At the r2SCAN level, monoclinic WBiO<sub>4</sub>F [C2/m, No. 12] shows a formation energy per atom of -2.13 eV per atom.
At the r2SCAN+rVV10 level, monoclinic C<sub>19</sub>H<sub>12</sub>CoN<sub>4</sub>O<sub>4</sub> [Cc, No. 9] shows an average volume of cobalt atoms by Bader partitioning of 10.2 Å^3, an average volume of carbon atoms by Bader partitioning of 9.8 Å^3, an average volume of oxygen atoms by Bader partitioning of 17.0 Å^3, an average volume of nitrogen atoms by Bader partitioning of 12.2 Å^3 and an average volume of hydrogen atoms by Bader partitioning of 5.8 Å^3.
At the r2SCAN+rVV10 level, tetragonal In<sub>2</sub>ZnCsCl<sub>5</sub> [I4/mcm, No. 140] shows a mean Bader effective charge Q<sub>B</sub> of Cs of 0.86 e, a mean Bader effective charge Q<sub>B</sub> of Zn of 1.15 e, a mean Bader effective charge Q<sub>B</sub> of In of 0.81 e and a mean Bader effective charge Q<sub>B</sub> of Cl of -0.73 e.
According to r2SCAN, LaPdIn5 [P4/mmm] has an average volume of lanthanum atoms by Bader partitioning of 23.1 Å^3, an average volume of palladium atoms by Bader partitioning of 21.9 Å^3 and an average volume of indium atoms by Bader partitioning of 25.6 Å^3.